DFT results

We ran r²SCAN on Zr4AuGaN2 (space group #187) and found that its mean Bader effective charge Q_B of Zr is 1.64 e, its mean Bader effective charge Q_B of Au is -1.49 e, its mean Bader effective charge Q_B of Ga is -1.14 e and its mean Bader effective charge Q_B of N is -1.97 e.

We ran r²SCAN+U on double perovskite Ca2FeSbO6 and found that its mean Bader effective charge Q_B of Ca is 1.61 e, its mean Bader effective charge Q_B of Fe is 1.96 e, its mean Bader effective charge Q_B of Sb is 3.04 e and its mean Bader effective charge Q_B of O is -1.37 e.

We ran r²SCAN+rVV10 on C5H5BBrF4N (space group #15) and found that its mean Bader effective charge Q_B of C is 0.22 e, its mean Bader effective charge Q_B of H is 0.23 e, its mean Bader effective charge Q_B of B is 2.52 e, its mean Bader effective charge Q_B of N is -1.34 e, its mean Bader effective charge Q_B of Br is 0.01 e and its mean Bader effective charge Q_B of F is -0.87 e.

When LaNi5Si3 (space group Cmcm) is calculated with r²SCAN, the mean Bader effective charge Q_B of La is 1.58 e, the mean Bader effective charge Q_B of Ni is -0.43 e and the mean Bader effective charge Q_B of Si is 0.19 e.

We ran r²SCAN on Pd2Be (space group #139) and found that its mean Bader effective charge Q_B of Pd is -0.78 e and its mean Bader effective charge Q_B of Be is 1.56 e.

When K2Se2O7 (space group #15) is calculated with r²SCAN, the mean Bader effective charge Q_B of K is 0.90 e, the mean Bader effective charge Q_B of Se is 2.90 e and the mean Bader effective charge Q_B of O is -1.09 e.

We ran r²SCAN+rVV10 on C10H18O4 (space group P-1) and found that its mean Bader effective charge Q_B of C is 0.43 e, its mean Bader effective charge Q_B of H is 0.02 e and its mean Bader effective charge Q_B of O is -1.18 e.

When PbGaF5 (space group #87) is calculated with r²SCAN, the mean Bader effective charge Q_B of Pb is 1.67 e, the mean Bader effective charge Q_B of Ga is 2.21 e and the mean Bader effective charge Q_B of F is -0.78 e.

We ran r²SCAN on ordered Ba0.75Sr0.05Ca0.2 (space group #123) and found that its mean Bader effective charge Q_B of Ba is 0.29 e, its mean Bader effective charge Q_B of Sr is -0.53 e and its mean Bader effective charge Q_B of Ca is -0.96 e.

When skutterudite RhSb3 is calculated with r²SCAN, the mean Bader effective charge Q_B of Rh is -0.60 e and the mean Bader effective charge Q_B of Sb is 0.20 e.

We ran r²SCAN on TiCo6Zn5 (space group #10) and found that its mean Bader effective charge Q_B of Ti is 1.34 e, its mean Bader effective charge Q_B of Co is -0.25 e and its mean Bader effective charge Q_B of Zn is 0.03 e.

We ran r²SCAN+rVV10 on Cs2NaTl3Cl6 (space group #12) and found that its mean Bader effective charge Q_B of Cs is 0.85 e, its mean Bader effective charge Q_B of Na is 0.89 e, its mean Bader effective charge Q_B of Tl is 0.72 e and its mean Bader effective charge Q_B of Cl is -0.79 e.

When LaNiPdSnAs (space group #129) is calculated with r²SCAN, the mean Bader effective charge Q_B of La is 1.57 e, the mean Bader effective charge Q_B of Ni is -0.22 e, the mean Bader effective charge Q_B of Pd is -0.73 e, the mean Bader effective charge Q_B of Sn is -0.01 e and the mean Bader effective charge Q_B of As is -0.61 e.

We ran r²SCAN on rhombohedral LaWN3 and found that its mean Bader effective charge Q_B of La is 2.01 e, its mean Bader effective charge Q_B of W is 2.58 e and its mean Bader effective charge Q_B of N is -1.53 e.

When Ce2UOs3 (space group #166) is calculated with r²SCAN, the mean Bader effective charge Q_B of Ce is 1.27 e, the mean Bader effective charge Q_B of U is 0.70 e and the mean Bader effective charge Q_B of Os is -1.08 e.

When TlAgPuTe3 (space group #63) is calculated with r²SCAN+rVV10, the mean Bader effective charge Q_B of Tl is 0.52 e, the mean Bader effective charge Q_B of Ag is 0.01 e, the mean Bader effective charge Q_B of Pu is 1.59 e and the mean Bader effective charge Q_B of Te is -0.71 e.